Crystal	Case	Theory	Remark	Result
adsorbate-free RuAl(110)	ordered monolayer of the thiol C2H6S (R-SH → RS* + ½ H2, R = ethyl)	r2SCAN+rVV10 on rev-vdW-DF2 geometries	not checked against measurements; r2SCAN+rVV10's magnetism here may be an artefact; a small difference, which magnifies errors	ΔE_rxn per additional molecule for a coverage change from 3.19 to 3.99 nm⁻² (exothermic if negative) -2.9 eV; ΔE_rxn per additional molecule for a coverage change from 3.99 to 5.32 nm⁻² (exothermic if negative) -1.7 eV
bare Pt(111) substrate	ordered monolayer of the amine C18H39N (R-NH2 → RNH2*, R = octadecyl)	r2SCAN+rVV10 on rev-vdW-DF2 geometries	not checked against measurements; a small difference, which magnifies errors	ΔE_rxn per additional molecule for a coverage change from 3.75 to 4.28 nm⁻² (exothermic if negative) -1.6 eV; ΔE_rxn per additional molecule for a coverage change from 4.28 to 5.00 nm⁻² (exothermic if negative) -1.7 eV
adsorbate-free TiN(100)	ordered monolayer of the alkyne C20H38 (R-C≡CH → RCC* + ½ H2, R = octadecyl)	optB88-vdW on rev-vdW-DF2 geometries	not checked against measurements; a small difference, which magnifies errors	ΔE_rxn per additional molecule for a coverage change from 3.20 to 3.74 nm⁻² (exothermic if negative) -2.3 eV; ΔE_rxn per additional molecule for a coverage change from 3.74 to 4.48 nm⁻² (exothermic if negative) -2.6 eV
bare Ru(10-10)	ordered monolayer of the thiol C8H18S (R-SH → RS* + ½ H2, R = octyl)	rev-vdW-DF2	not checked against measurements; a small difference, which magnifies errors	ΔE_rxn per additional molecule for a coverage change from 3.49 to 4.36 nm⁻² (exothermic if negative) -3.0 eV